Simulation summary

* AlVO4 in P3121, (01-11) surface: r²SCAN surface energy σ 1.0 J m-2